Computed values

* Cs2SCl4Br2 (space group I4/mmm, #139): PET-OMat-S+D3(BJ) (machine-learned potential) V/N 31.1 Å^3/atom
* Na2Li2CaP2 (space group R-3m), on the lattice of Na2Li2SrP2: HSE06 computed bandgap 1.68 eV
* PdNi2Sn4 (space group R-3m), at 4 GPa: PBEsol (remark: without LO-TO splitting) maximum zone-center phonon frequency (no LO-TO splitting) 234 1/cm
* MoS3 (space group Imma, #74): HISS softest optical mode frequency at q = 0 (negative if unstable) -248.7 1/cm
* GeVTe3 (space group R-3): LDA (remark: doubtful: it includes the strain energy of another functional's geometry) E_form -0.12 eV/atom
* Pb2SnSe2Te (space group Immm, #71): HSE06 V/N 30.3 Å^3/atom
* Co3Al2B2 (space group Cmmm): PBEsol E_form -0.45 eV/atom
* ScNbO4 (space group F-43m, #216): vdW-DF3-opt1 electron band mass 1.01 m0